LAK with a full core hole on r²SCAN geometries gives an O atom (neighbours Ga at 1.83 Å (which has 4 O), Zn at 1.92 Å (4 O), In at 2.17 Å (5 O), In at 2.63 Å (6 O); 2.9 Å from the defect) at an O vacancy (charge +2; the missing O was bonded to 2 In and 1 Ga; nearest metals In at 2.3 Å, Ga at 2.4 Å, In at 2.4 Å, In at 2.7 Å and Ga at 3.5 Å) in amorphous In-Ga-Zn oxide (In:Ga:Zn = 2:1:1) (1 eV broadening, energy scale calibrated to ZnO's measured peak) (remark: not checked against measurements; a learned potential made the glass; includes a lasting rearrangement of the glass) an O K-edge absorption intensity at the top of peak 1 of 3 (as a cross section) of 0.90 Mb, a σ_abs at O K-edge peak 2 of 3 of 0.91 Mb and an O K-edge XAS peak height (absolute cross section, 3rd of 3 peaks) of 0.51 Mb.